Simulation summary

Formula	Space group	Theory	Magnetization M [μB per atom]
tetragonal Sn2Tl4FeSc2	I4/mmm, No. 139	DFT (LDA)	0.0